We ran r2SCAN ΔSCF on r2SCAN+rVV10 geometries on a surface Hf atom (bonded to 6 O, and to Cl of the adsorbate; 3.9 Å below the adsorbate-free surface's top heavy atom) beside intact adsorbed ZrCl4 on a-HfO2 (6.7 F/nm²) (adsorbed at a surface density of 0.84 × 10¹⁴ per cm²) (remark: its lab check passed, but had no case like this; one small patch, and a learned potential made the glass; the surface is metastable, as it has a lower form; a bond of the surface opens; less sure for a transition metal in a compound) and found that its Hf 4f7/2 BE shift from the substrate signal is 0.56 eV, its initial-state contribution to the Hf 4f7/2 core-level shift relative to the substrate peak is 0.63 eV and its Hf 4f7/2 final-state shift vs. the substrate line is -0.07 eV.